First-principles data

[PBEsol] TiMnCoSn in R-3m: atomic volume = 13.4 Å³/atom
[r²SCAN] Na2CdSe2 in Cc: atomic volume = 26.1 Å³/atom